Simulation summary

Na₃BN₂ (P2₁/c) by r²SCAN -> mass density 2.19 g cm⁻³, energy relative to the most stable decomposition products -151 meV atom⁻¹, cohesive energy Ec 3.81 eV atom⁻¹; vs lab value: density 2.15 g/cm³ (monoclinic, X-ray density from lattice parameters)
AgZn2BO4 (I-42m) by r²SCAN -> mass density 6.27 g cm⁻³, energy relative to the most stable decomposition products 45 meV atom⁻¹, cohesive energy Ec 4.56 eV atom⁻¹
double perovskite barium nickel tungstate by r²SCAN -> mass density 7.75 g cm⁻³, energy relative to the most stable decomposition products -30 meV atom⁻¹, cohesive energy Ec 6.00 eV atom⁻¹
CdMgTe₂ (P4̄m2) by r²SCAN -> mass density 4.72 g cm⁻³, energy relative to the most stable decomposition products 3 meV atom⁻¹, cohesive energy Ec 2.64 eV atom⁻¹